Calculated properties

Formula, Functional, Remark, 0 K thermochemical threshold energy [eV]
gas-phase dissociative ionization e⁻ + Hf(SiH3)(OMe)3 → Hf(OMe)3⁺ + SiH3 + 2 e⁻, PBE0-D3(BJ)//ωB97X-D3(BJ), not checked against measurements, 8.82
gas-phase ion-pair formation e⁻ + SiMe2(OSiH3) → SiMe(OSiH3)⁺ + CH3⁻ + e⁻, CCSD(T)//ωB97X-D3(BJ), not checked against measurements, 10.19